Simulation summary

When Ag2CdGeSeTe3 (space group Cm, no. 8) is calculated with SG4 (remark: without LO-TO splitting), the highest optical phonon frequency at Γ is 239 1/cm. We ran HSE06 on Ta4ZrRh (space group P4/mmm, no. 123) (remark: without LO-TO splitting) and found that its highest optical phonon frequency at Γ is 202 1/cm.